baddeleyite-type hafnia, substitutional Co impurity at the Hf site, charge 0, spin 5/2, about C1 symmetry, nucleus: Co with 6 O at 1.85 to 2.14 Å, part of the defect and with the most spin
functional: PBEsol on HSE06 geometries
remark: a lower, rearranged state exists
site spin magnetisation (Voronoi-cell integration): 3.044 electrons

a 3-atom Al cluster on bare α-Al2O3(0001), lowest flat-lying form
functional: r2SCAN+rVV10
remark: the flat form isn't level
r_min(Al-Al) within the cluster: 2.47 angstrom
min. distance to a surface oxygen atom: 1.85 angstrom
Σm_Hirshfeld over the cluster atoms (spin only): 0.9 Bohr magnetons
cluster–support adhesion energy, E_adh (gas-phase cluster fixed in the adsorbed geometry as reference, positive for binding): 4.70 eV